Computed values

[DFT-r2SCAN] Mn at the fcc Rh Σ5 (310)[001] symmetric tilt GB, 1 solute atom per 0.91 nm² (remark: not checked against measurements): free-surface segregation energy from a substitutional site in bulk Rh (negative if bound) (solute left where the cleavage finds it) = -0.27 eV